DFT results

Crystal & System & Method & Remark & Result \\
\hline
a-InGaO (In:Ga = 1:5) & O atom (neighbours Ga at 1.85 Å (which has 4 O), Ga at 1.87 Å (4 O), In at 2.19 Å (6 O)), non-defective cell, melt-quench realization 5, spectrum broadened by 1 eV, photon energies calibrated using the experimental ZnO peak & LAK with a full core hole on r²SCAN geometries & such values missed their lab check; a learned potential made the glass & onset of the O K-edge absorption (where the cross-section reaches 0.25 Mb) 532.62 eV; centroid of the O K-edge absorption (over 528 to 548 eV) 538.21 eV; peak energy of the O K-edge absorption (1st of 3 peaks) 534.3 eV; peak energy of the O K-edge absorption (2nd of 3 peaks) 537.5 eV; peak energy of the O K-edge absorption (3rd of 3 peaks) 544.4 eV \\
a-InGaO (In:Ga = 2:1) & O atom (neighbours In at 2.05 Å (which has 4 O), Ga at 2.16 Å (5 O), In at 2.19 Å (5 O), In at 2.53 Å (6 O)), non-defective cell, melt-quench realization 6, spectrum broadened by 1 eV, photon energies calibrated using the experimental ZnO peak & r²SCAN with half a core hole & such values missed their lab check; a learned potential made the glass & onset of the O K-edge absorption (where the cross-section reaches 0.25 Mb) 531.10 eV; centroid of the O K-edge absorption (over 528 to 548 eV) 538.20 eV; peak energy of the O K-edge absorption (1st of 4 peaks) 533.3 eV; peak energy of the O K-edge absorption (2nd of 4 peaks) 536.5 eV; peak energy of the O K-edge absorption (3rd of 4 peaks) 540.5 eV; peak energy of the O K-edge absorption (4th of 4 peaks) 547.0 eV \\
amorphous phase of In-Ga-Zn-O with 3:2:1 cation stoichiometry & O atom (neighbours Ga at 1.96 Å (which has 5 O), Zn at 1.97 Å (4 O), Zn at 2.04 Å (5 O), In at 2.32 Å (6 O)), non-defective cell, melt-quench realization 3, spectrum broadened by 1 eV, photon energies calibrated using the experimental ZnO peak & r²SCAN with a full core hole & such values missed their lab check; a learned potential made the glass & onset of the O K-edge absorption (where the cross-section reaches 0.25 Mb) 531.83 eV; centroid of the O K-edge absorption (over 528 to 548 eV) 538.74 eV; peak energy of the O K-edge absorption (1st of 3 peaks) 533.6 eV; peak energy of the O K-edge absorption (2nd of 3 peaks) 540.6 eV; peak energy of the O K-edge absorption (3rd of 3 peaks) 545.0 eV \\
amorphous phase of In-Ga-Zn-O with 2:1:3 cation stoichiometry & O atom (neighbours Ga at 1.91 Å (which has 4 O), Zn at 2.02 Å (4 O), Zn at 2.07 Å (4 O), In at 2.21 Å (6 O)), non-defective cell, melt-quench realization 3, spectrum broadened by 1 eV, photon energies calibrated using the experimental ZnO peak & LAK with a full core hole on r²SCAN geometries & such values missed their lab check; a learned potential made the glass & onset of the O K-edge absorption (where the cross-section reaches 0.25 Mb) 532.29 eV; centroid of the O K-edge absorption (over 528 to 548 eV) 538.29 eV; peak energy of the O K-edge absorption (1st of 2 peaks) 534.3 eV; peak energy of the O K-edge absorption (2nd of 2 peaks) 536.9 eV \\